First-principles data

formula, case, functional, remark, result
Pca2₁ ZrO2 with Sc on 6.25% and V on 6.25% of the cation sites, "zero pressure, one Zr28Sc2V2O64 SQS", r2SCAN, -, mean static permittivity (at fixed strain) 32.5; static permittivity along the long axis a (at fixed strain) 23.1; static permittivity along b (at fixed strain) 35.3; static permittivity along the polar axis c (at fixed strain) 39.0
polar orthorhombic ZrO2 (space group 29) with cation-site Zn at 9.38% and compensating O vacancies on 4.69% of the O sublattice, "zero pressure, one Zr29Zn3O61 SQS", HSE06, -, mean static permittivity (at fixed strain) 24.2; static permittivity along the long axis a (at fixed strain) 21.6; static permittivity along b (at fixed strain) 24.7; static permittivity along the polar axis c (at fixed strain) 26.4
"o-Hf0.5Zr0.5O2 (Pca2₁, polar) with 6.25% of O sites vacant and uncompensated", "zero pressure, one Hf16Zr16O60 SQS", PBEsol, not checked against measurements, mean static permittivity (at fixed strain) 24.1; mean optical permittivity 6.36; static permittivity along the long axis a (at fixed strain) 21.9; static permittivity along b (at fixed strain) 26.3; static permittivity along the polar axis c (at fixed strain) 24.1
polar orthorhombic ZrO2 (space group 29) with cation-site Ba at 3.12% and compensating O vacancies on 1.56% of the O sublattice, "(001)-oriented film at +2% biaxial strain, single Zr31BaO63 special quasirandom structure", r²SCAN+rVV10, not checked against measurements, mean static permittivity (at fixed strain) 28.1; static permittivity normal to the film (at fixed strain) 29.9; mean optical permittivity 5.01; static permittivity along the long axis a (at fixed strain) 23.2; static permittivity along b (at fixed strain) 31.0; static permittivity along the polar axis c (at fixed strain) 29.9
m-Hf0.5Zr0.5O2 (space group P21/c) with substitutional Ga at 6.25% of cation sites and F at 3.12% of anion sites, "zero pressure, one Hf15Zr15Ga2O62F2 SQS", r²SCAN+rVV10, -, mean static permittivity (at fixed strain) 18.0; lowest principal static permittivity (at fixed strain) 15.0; middle principal static permittivity (at fixed strain) 19.2; highest principal static permittivity (at fixed strain) 20.0
monoclinic (P21/c) ZrO2 with Gd on 6.25% of the cation sites and Ta on 6.25% of the cation sites, "stress-free, one quasi-random Zr28Gd2Ta2O64 cell", HSE06, -, mean static permittivity (at fixed strain) 19.9; lowest principal static permittivity (at fixed strain) 16.5; middle principal static permittivity (at fixed strain) 20.7; highest principal static permittivity (at fixed strain) 22.5
polar orthorhombic HfO2 (space group 29) with cation-site La at 6.25% and compensating O vacancies on 1.56% of the O sublattice, "(111)-oriented film at +1% biaxial strain, single Hf30La2O63 special quasirandom structure", LDA, not checked against measurements, mean static permittivity (at fixed strain) 23.1; static permittivity normal to the film (at fixed strain) 22.5; mean optical permittivity 5.13; static permittivity along the long axis a (at fixed strain) 20.5; static permittivity along b (at fixed strain) 24.8; static permittivity along the polar axis c (at fixed strain) 24.1
t-Hf0.5Zr0.5O2:Bi (P42/nmc) with 12.5% Bi on the cation sublattice and 3.12% charge-compensating V_O on the O sublattice, "zero pressure, one Hf14Zr14Bi4O62 SQS", r2SCAN, "the same calculation in r2SCAN+rVV10 missed its lab check; the tetragonal cell is distorted, and is tetragonal only on average", mean static permittivity (at fixed strain) 37.0; lowest principal static permittivity (at fixed strain) 23.4; middle principal static permittivity (at fixed strain) 38.8; highest principal static permittivity (at fixed strain) 48.8
polar orthorhombic ZrO2 (space group 29) with cation-site Al at 6.25% and compensating O vacancies on 1.56% of the O sublattice, "(111)-oriented film at +2% biaxial strain, single Zr30Al2O63 special quasirandom structure", LDA, not checked against measurements, mean static permittivity (at fixed strain) 29.3; static permittivity normal to the film (at fixed strain) 31.5; mean optical permittivity 5.35; static permittivity along the long axis a (at fixed strain) 21.7; static permittivity along b (at fixed strain) 30.1; static permittivity along the polar axis c (at fixed strain) 36.3
"lutetium-doped ZrO2, monoclinic P21/c polymorph, 6.25% cation-site substitution, 1.56% of O sites vacant as compensation", "epitaxially strained to the (001) plane of the polar phase at +2% biaxial strain, in its own lowest-energy orientation, single Zr30Lu2O63 SQS", r2SCAN, not checked against measurements, "mean static permittivity (at fixed strain) 19.7; static permittivity normal to the film (at fixed strain, with its long axis in the film's plane and its twofold axis in the film's plane) 22.0; mean optical permittivity 4.76; lowest principal static permittivity (at fixed strain) 16.7; middle principal static permittivity (at fixed strain) 20.2; highest principal static permittivity (at fixed strain) 22.1"
"dysprosium-doped ZrO2, monoclinic P21/c polymorph, 12.5% cation-site substitution, 3.12% of O sites vacant as compensation", "zero pressure, one Zr28Dy4O62 SQS", PBEsol, -, mean static permittivity (at fixed strain) 20.3; lowest principal static permittivity (at fixed strain) 17.5; middle principal static permittivity (at fixed strain) 20.8; highest principal static permittivity (at fixed strain) 22.6
anatase TiO2 co-doped with 2 Al and 1 Mo on Ti sites per 8 formula units, "lowest-energy config. found, zero-stress cell, s.g. Cm, ideal-anatase axes a ≤ b, monodomain, const. strain, 0 K", r²SCAN+rVV10 with PBEsol's Born charges and ε∞, this method missed its lab check, mean static permittivity 32.2; static permittivity along a 34.4; static permittivity along b 38.7; static permittivity along c 23.5